compound & symmetry & system & theory & result \\
\hline
NiAgAu$_{2}$ & P4/mmm & - & r2SCAN & EFG tensor eigenvalue V$_{zz}$ for Au 3.78 ×10²¹ V/m²; Au-site field-gradient asymmetry parameter 0.00; magnitude of e²qQ/h at the Au site 50.1 MHz; Au NQR frequency ν$_{NQR}$ (highest line) 25.0 MHz \\
VMn2As & Fm-3m & - & r2SCAN & stiffness constant D in the magnon dispersion E = Dq² 1020 meV Å²; exchange stiffness 30 pJ/m \\
L10 NiCu & - & - & r2SCAN + spin-orbit coupling & magnetocrystalline anisotropy K -0.37 MJ/m³; magnetic anisotropy energy (MAE) -0.051 meV per magnetic atom \\
CoSb$_{3}$(110) on CdZnTe$_{2}$(100) [zincblende (110)] & - & - & r2SCAN+rVV10 & ideal work of separation 0.54 J/m²; interfacial dipole shift 0.08 eV \\
laurionite-type Ba(OH)Cl & - & mobile electrons & HSE06 + spin-orbit coupling & maximum PF/τ at 300 K 4.0 ×10¹⁰ W/(m K² s); maximum PF/τ at 600 K 16 ×10¹⁰ W/(m K² s); maximum PF/τ at 900 K 33 ×10¹⁰ W/(m K² s) \\
C$_{3}$H$_{7}$O$_{8}$Yb & P$\bar{1}$ & - & r2SCAN+rVV10 shifted to the HSE06 gap & direct absorption edge (α = 10 μm⁻¹) 9.47 eV \\
Sr$_{3}$Mn$_{2}$TiO$_{9}$ & P$\bar{3}$m1 & - & r2SCAN + spin-orbit coupling & orbital contribution to the Mn magnetic moment with spins oriented along the c axis -0.015 Bohr magnetons; m$_{L}$(Mn) with spins along the a direction -0.015 Bohr magnetons \\
Nb$_{2}$S$_{9}$ & P$\bar{1}$ & - & HSE06 + spin-orbit coupling & Seebeck coefficient S of the undoped material in its most conductive direction at 900 K -534 μV K⁻¹ \\